Computed values

| formula | space group | system | method | remark | surface energy [J/m2] |
|---|---|---|---|---|---|
| As3In5PSb(100) surface | No. 44 | thickness t = 8.7 Å | HSEsol | doubtful: it includes the strain energy of another functional's geometry | 0.57 |
| La2STe2 | Cmc21 | (110) surface, 8.7 Å film | vdW-DF3-opt1 | doubtful: it includes the strain energy of another functional's geometry | 0.79 |
| O3SrTc(100) surface | No. 12 | thickness t = 18.2 Å | DFT-HSE06 | - | 0.44 |
| Ca2SrZn3(110) surface | No. 123 | thickness t = 10.4 Å | DFT-r2SCAN | - | 0.68 |
| LaNO2Sc2(11-20) surface | No. 164 | thickness t = 6.4 Å | DFT-r2SCAN | - | 1.92 |
| Sc4Ir3Ag | R-3m | (11-20) surface, 11.4 Å film | r2SCAN+SOC | doubtful: it includes the strain energy of another functional's geometry | 1.61 |
| Hf2Zn | I4/mmm | (100) surface, 6.4 Å film | DFT-HSE06 | doubtful: it includes the strain energy of another functional's geometry | 2.11 |
| AlB2GaP4(010) surface | No. 8 | thickness t = 7.0 Å | BEEF-vdW | doubtful: it includes the strain energy of another functional's geometry | 0.93 |
| TiZn(101) surface | No. 123 | thickness t = 18.0 Å | DFT-PBEsol | - | 1.98 |
| YbNiGa | Pnma | (001) surface, 11.0 Å film | SOGGA | doubtful: it includes the strain energy of another functional's geometry | 1.40 |
| Br4HgTi2(010) surface | No. 12 | thickness t = 5.2 Å | DFT-HSE06 | doubtful: it includes the strain energy of another functional's geometry | 0.11 |
| As4B2GaIn(010) surface | No. 1 | thickness t = 7.4 Å | DFT-r2SCAN | - | 0.57 |
| Mg4Zn3 | P63/m | (0001) surface, 4.6 Å film | DFT-PBEsol | - | 0.75 |
| hexagonal Be3N2(10-10) surface | - | thickness t = 7.4 Å | DFT-HSE06 | - | 1.82 |
| PtRu4Sc5(101) surface | No. 123 | thickness t = 12.5 Å | DFT-PBEsol | - | 2.38 |
| AlPb2Ti5(101) surface | No. 140 | thickness t = 11.6 Å | r2SCAN+SOC | doubtful: it includes the strain energy of another functional's geometry | 1.61 |
| WSi2C3 | I-4m2 | (100) surface, 7.8 Å film | DFT-PBEsol | - | 1.97 |
| Mo2NbW3(110) surface | No. 74 | thickness t = 6.1 Å | HISS | doubtful: it includes the strain energy of another functional's geometry | 4.13 |
| Ni3Sn(100) surface | No. 139 | thickness t = 3.8 Å | DFT-r2SCAN | - | 1.75 |
| SrNiIn4 | Cmcm | (110) surface, 8.6 Å film | DFT-HSE06 | doubtful: it includes the strain energy of another functional's geometry | 0.84 |
| Ag2CuPS4 | I-4 | (100) surface, 11.1 Å film | PET-OMAD-S+D3(BJ) (machine-learned potential) | - | 0.79 |
| YMn2B2 | I4/mmm | (100) surface, 6.9 Å film | DFT-PBEsol | - | 2.65 |
| AlInSe2(11-20) surface | No. 160 | thickness t = 3.7 Å | r2SCAN-L | doubtful: it includes the strain energy of another functional's geometry | 0.06 |
| CsSSe2V(100) surface | No. 2 | thickness t = 10.9 Å | PET-OMat-S (machine-learned potential) | - | 0.14 |